Simulation summary

formula & space group & case & theory & remark & result \\
\hline
gaseous InClI2 & - & name: chlorodiiodoindium & binary-encounter-Bethe (BEB) theory on G0W0 levels//ωB97X-D3(BJ) & this method missed its lab check & total electron-impact ionization cross section at the peak 17.9 Å² \\
gaseous LaCl2(OtBu) & - & name: (tert-butoxo)dichlorolanthanum & r2SCAN-D4//ωB97X-D3(BJ) & not checked against measurements & vertical IE 9.19 eV; IE_ad 8.74 eV; VEA 1.02 eV; adiabatic electron affinity EA_ad 1.08 eV; vertical electron detachment energy of the anion 1.20 eV \\
amorphous In-Ga-O with In:Ga = 1:1 & - & O atom (bonded to 1 In and 2 Ga; 3.02 Å from the defect) at an O vacancy with one H 3.2 Å away (charge -1; as H on metal; the missing O was bonded to 1 In and 2 Ga; the metals nearest to the vacant site are In at 1.7 Å, Ga at 1.7 Å, Ga at 2.2 Å, Ga at 2.6 Å and Ga at 3.5 Å) & HSE06 on r2SCAN geometries & such values missed their lab check; a learned potential made the glass; metals trap two of the electrons, and in HSE06 such forms are almost never as stable as charge +1; includes a lasting rearrangement of the glass & NQCC C_Q for ¹⁷O 5.29 MHz \\
alpha-quartz germanium dioxide & No. 152 & vacancy-vacancy pair (V$_{O}$–V$_{O}$), charge +2, atom: O with 3 Ge at 1.88 to 1.92 Å, 1.9 Å from the defect & HSE06 ΔSCF on r2SCAN geometries & such values missed their lab check; an unsure alignment & O 1s core-level shift relative to the perfect crystal 2.39 eV \\
c-boron nitride & - & B interstitial (B$_{i}$), charge +3, Td symmetry & DFT (r2SCAN) & - & average distance between the defect B atom and 4 neighboring N atoms 1.519 angstrom; net spin magnetic moment 0 Bohr magnetons \\
amorphous indium gallium zinc oxide with an atomic ratio of In:Ga:Zn = 2:3:1 & - & Ga atom (bonded to 4 O; 2.84 Å from the defect) at an O vacancy (charge 0; the missing O was bonded to 2 In and 1 Ga; nearest metals Ga at 1.5 Å, In at 1.7 Å, In at 2.5 Å, Ga at 2.8 Å and Zn at 3.1 Å) & DFT (r2SCAN) & such values missed their lab check; a learned potential made the glass & nuclear quadrupole coupling constant C_Q of ⁷¹Ga -5.0 MHz; quadrupole asymmetry parameter η 0.80 \\
CuAu-I GaAlAs$_2$ & - & interstitial Fe atom (Fe$_{i}$), an ordered alloy, with the pure elements as reservoirs & r2SCAN with HSE06 band edges & a lower state may be missing; not checked against measurements & E$_{form}$ (E$_F$ at midgap) 2.27 eV; equilibrium charge state for a mid-gap Fermi level 1 e \\
wurtzite AlN with Mg on 25% of the cation sites and Zr on 25% of the cation sites, with the dopants confined to every second basal plane & - & stress-free, Al24Mg12Zr12N48 cell, lowest unconstrained path found for polarization reversal in 48 formula units & DFT (LDA) & not checked against measurements & ΔE$_{sw}$ (switching barrier) 22.4 meV per formula unit \\
Si vacancy containing added H near the interface of Si$_3$N$_4$ with the (001) face of Si & - & 1.2 Å into the Si from interface 1 & TASK & one site in one model; one charge is only metastable; includes a wider rearrangement of the stack; the same calculation in HSE06 missed its lab check & ε(-1/-2) − E$_{VBM}$, Si 3.82 eV; ε(-1/-3) − E$_{VBM}$, Si 3.01 eV \\
SiH2(NEt2)2 adsorbed on bare Ta(110) & - & coverage 0.81 per nm², intact & r2SCAN+rVV10 & at best metastable, as a reacted form is lower in r2SCAN+rVV10 & length of the shortest adsorbate-to-surface Si-Ta bond 2.57 angstrom; length of the shortest adsorbate-to-surface N-Ta bond 2.46 angstrom; length of the shortest adsorbate-to-surface H-Ta bond 1.90 angstrom; largest-magnitude change in Si-H bond length on adsorption (signed) 0.153 angstrom; largest-magnitude change in Si-N bond length on adsorption (signed) 0.131 angstrom; largest-magnitude change in C-N bond length on adsorption (signed) 0.039 angstrom \\
WOF$_4$(a) → WOF$_3$(a) + F(a) on Si-terminated t-WSi$_2$(112) predosed to a coverage of 18.5 W atoms/nm² & - & 1.24 nm² cell & harmonic transition-state theory on optB88-vdW//rev-vdW-DF2 & the same calculation in rev-vdW-DF2 missed its lab check on clean surfaces' barriers; the layer is metastable; only an estimate, as no saddle converged; may be too fast, as any rise to the separated fragments isn't counted & log10 of the reactive sticking probability at 300 °C 0.0 \\
Ni(CH$_2$CHCH$_2$)$_2$ on the Ni-terminated (100) surface of δ-Ni$_2$Si (axes b < a < c) bearing 5.7 Cl atoms per nm² & - & 1.05 nm² cell & rev-vdW-DF2 & - & d(Ni_ads–Si_surf), shortest 2.40 angstrom; shortest Ni_ads–Ni_surf distance 2.57 angstrom; d(C_ads–Ni_surf), shortest 2.08 angstrom; d(C_ads–Si_surf), shortest 2.23 angstrom; longest Ni-C bond length in the adsorbate 2.12 angstrom; largest C-C bond length inside the adsorbate 1.46 angstrom \\